Calculated properties

compound; space group; functional; compression modulus [GPa]
Sc6Ru5In; Immm; r2SCAN meta-GGA; 137